Computed values

r²SCAN predicts that HfTa$_{2}$Co$_{2}$CuInSn$_{2}$ [P3m1] has a calculated electronic band gap of 0.5 eV.

r²SCAN gives Zr$_{3}$C$_{2}$Cl$_{2}$ [R-3m] a B$_{0}$ of 52 GPa.

r²SCAN predicts that PaB$_{2}$C [I4$_{1}$/amd] has an E$_{form}$ of -0.5 eV atom⁻¹.

r2SCAN+rVV10 gives Ac$_{3}$SbTe$_{3}$ [P2$_{1}$3] a B$_{0}$ of 53 GPa.

r2SCAN+U+rVV10 gives TiVO$_{4}$(OH) [P-1] a net magnetic moment μ of 0.0 μB/atom.

r²SCAN predicts that Ti15Ga5Sn4 [I4/mcm] has an E$_{form}$ of -0.5 eV atom⁻¹.

a learned potential, on a structure that the potential relaxed and DFT didn't gives AuMo$_{2}$N$_{3}$ [P-6m2] a V$_{MLIP}$ (MLIP-relaxed geometry, not DFT-relaxed) of 11.05 A^3/atom, a MLFF formation energy E$_{form}$ of the MLFF-optimised structure without DFT re-optimisation of -0.217 eV atom⁻¹ and a ML-potential decomposition energy (negative if stable, structure relaxed by the potential and not by DFT) of 119 meV per atom.

r²SCAN predicts that CrFeCo$_{2}$ [Ama2] has a cell volume per atom of 11 A^3/atom.